First-principles data

PBEsol run on Ba1 Ga4 Pt2 Rh1 (#166), Cu_Rh, 1 in every 4 substituted finished: density of electronic states g(E) within roughly 0.4 eV on either side of the Fermi level = 0.396 states/eV per atom
MS-B86bl run on Nb1 Ta3 W4 (#47), Cr_Nb, 1 in every 4 substituted finished: density of electronic states g(E) within roughly 0.4 eV on either side of the Fermi level = 0.695 states/eV per atom